First-principles data

Pd substituting for Cu in YbCuSb in P63/mmc (1 in 8) was studied in PBEsol (remark: doubtful: the average over energy may be far from the value at the Fermi level itself, and can even change the other way), where its D(E) averaged from about 0.4 eV below to about 0.4 eV above E_F equals 4.729 states/eV per atom.

La3ScCo4Ge2Si2 in I4mm was studied in r2SCAN+rVV10, where its D(E) averaged from about 0.4 eV below to about 0.4 eV above E_F equals 0.550 states/eV per atom.

Within MS2, the neutral La_i defect in tetragonal La2MgGe2 in P4/mbm, no. 127 (30-atom supercell) is found to have a D(E) averaged from about 0.4 eV below to about 0.4 eV above E_F of 0.434 states/eV per atom.

The Zr_U defect (next to 2 Fe and 12 Si) in monoclinic Fe2U3Si7 in P2/m, no. 10 (1 out of 6) was studied in PBEsol+SOC (remark: doubtful), where its D(E) averaged from about 0.4 eV below to about 0.4 eV above E_F equals 1.190 states/eV per atom, its total spin moment per cell equals 3.939 Bohr magnetons, its max. atomic spin moment m_s equals 1.006 Bohr magnetons and its maximum absolute m_orb over all atomic sites equals 1.395 Bohr magnetons.

Within PBEsol, the neutral V_Ni defect in rhombohedral Cu2NiBa in R3m, no. 160 (32-atom supercell) is found to have a D(E) averaged from about 0.4 eV below to about 0.4 eV above E_F of 0.581 states/eV per atom.

A neutral N vacancy (next to 6 V) in Zr4V2C3N3 in P3m1 (36-atom cell) was studied in LAK, where its D(E) averaged from about 0.4 eV below to about 0.4 eV above E_F equals 0.321 states/eV per atom, its spin polarisation near the Fermi level equals 21.43 %, its total spin moment per cell equals 4.97 Bohr magnetons and its max. atomic spin moment m_s equals 1.728 Bohr magnetons.

Within LDA, NbW3C4 in Fmm2 is found to have a D(E) averaged from about 0.4 eV below to about 0.4 eV above E_F of 0.385 states/eV per atom.

rhombohedral CuBa in R-3m, no. 166 was studied in HSE06, where its D(E) averaged from about 0.4 eV below to about 0.4 eV above E_F equals 0.637 states/eV per atom.

The S_C defect (next to 1 Cr and 5 Mo) in orthorhombic CrMo5C6 in Imm2, no. 44 (1 out of 12) was studied in HSE06, where its D(E) averaged from about 0.4 eV below to about 0.4 eV above E_F equals 0.166 states/eV per atom.

The neutral Ag_i defect in tetragonal Al4Ag3MgSr2 in P-4m2, no. 115 (30-atom supercell) was studied in v2-sregTM, where its D(E) averaged from about 0.4 eV below to about 0.4 eV above E_F equals 0.495 states/eV per atom.

Sr substituting for La in La2Pt3GaSi4 in C222 (1 in 6) was studied in r2SCAN, where its D(E) averaged from about 0.4 eV below to about 0.4 eV above E_F equals 0.321 states/eV per atom.

tetragonal Pd5Zr3 in P4/mmm, no. 123 was studied in HSE06, where its D(E) averaged from about 0.4 eV below to about 0.4 eV above E_F equals 0.426 states/eV per atom.